Computed values

compound, space group, system, functional, remark, result
pyrite-type FeTe2, Pa-3, "(001) surface, 9.3 Å film", LDA, -, ionization potential 4.78 eV
tetragonal Fe₄CoSi, P4/mmm, -, MACE-MPA-0 (machine-learned potential), -, bulk modulus 210 GPa
monoclinic SrPO₃F, P2₁/c, -, r²SCAN, -, calculated smallest direct gap 6.443 eV
Pd5AuAl6, P2/m, "(001) surface, 19.5 Å film", HSEsol, -, work function 4.92 eV
monoclinic PtV₂Te₆, C2/m, -, r²SCAN+D3(BJ)-ATM, doubtful: it includes the strain energy of another functional's geometry, energy of formation -0.43 eV per atom
tetragonal CuPN₂, I4̄2d, -, HSE06, -, calculated widest gap near the Fermi level 3.290 eV; calculated gap between filled and empty levels 3.290 eV
tetragonal RuPtAl₂, P4/mmm, "neutral aluminum antisite on the ruthenium site (Al_Ru), 32-atom cell", r²SCAN, -, mean outward shift of the defect site's first shell of neighbours 0.074 Å; largest shift of a host atom 0.080 Å
(010) orthorhombic ordered Sr₀.₅Ca₀.₅Ga surface, Amm2, 8.5 Å film, r²SCAN, doubtful: it includes the strain energy of another functional's geometry, surface energy 0.71 J/m²